{"formula": "GaAl2P3", "sg": "C2/m, no. 12", "xc": "PBEsol", "density of electronic states g(E) within roughly 0.4 eV on either side of the Fermi level [states/eV per atom]": 0.386}
{"formula": "Ga4AgBa2Ge3", "sg": "P-4m2, no. 115", "case": "neutral Ga antisite on the Ge site (5-fold site), 30-atom cell", "xc": "r²SCAN+D3(BJ)-ATM", "density of electronic states g(E) within roughly 0.4 eV on either side of the Fermi level [states/eV per atom]": 0.316}
{"formula": "MoNb5C3N3", "sg": "P3m1, no. 156", "xc": "GAM", "density of electronic states g(E) within roughly 0.4 eV on either side of the Fermi level [states/eV per atom]": 0.392}
{"formula": "Ga6ZnHf", "sg": "P4/mmm, no. 123", "case": "neutral Ga antisite on the Hf site, 32-atom cell", "xc": "PBEsol", "density of electronic states g(E) within roughly 0.4 eV on either side of the Fermi level [states/eV per atom]": 0.392}
{"formula": "orthorhombic FeB4", "xc": "MS-B86bl", "density of electronic states g(E) within roughly 0.4 eV on either side of the Fermi level [states/eV per atom]": 0.323}
{"formula": "AuPd11Mg4Ca8As16", "sg": "I-4m2, no. 119", "xc": "r²SCAN", "density of electronic states g(E) within roughly 0.4 eV on either side of the Fermi level [states/eV per atom]": 0.343}
{"formula": "ZnAg14Au", "sg": "Amm2, no. 38", "case": "neutral Au antisite on the Ag site (site 6 of 7), 32-atom cell", "xc": "AM05", "density of electronic states g(E) within roughly 0.4 eV on either side of the Fermi level [states/eV per atom]": 0.252}
{"formula": "GaZn2Rh", "sg": "P4/mmm, no. 123", "case": "neutral Rh antisite on the Zn site, 32-atom cell", "xc": "HSE06", "density of electronic states g(E) within roughly 0.4 eV on either side of the Fermi level [states/eV per atom]": 0.274}